compound; theory; shortest adsorbate-to-substrate N–Cu bond distance [Å]; shortest adsorbate-to-substrate O–Cu bond distance [Å]; d_max(C-N) within the adsorbate [Å]; C–C bond length in the adsorbate [Å]; d_C–O of the adsorbed species [Å]
CH₃NC(CH₃)NCH₂O adsorbed on the Cu(111) surface; rev-vdW-DF2; 1.95; 2.00; 1.46; 1.51; 1.40